formula & space group & case & method & remark & result \\
\hline
Sn$_2$SiGeO$_8$ & P1 & - & PBEsol & - & Ge–neighbour distance averaged over the 4 closest atoms 1.767 Å \\
TiNiSi$_4$ (titanium nickel silicide) & R$\bar{3}$m & neutral vacant nickel site, 24-site supercell, all Δμ = 0 relative to the elemental phases & LDA & doubtful: it includes the strain energy of another functional's geometry & E$_f$ 2.26 eV \\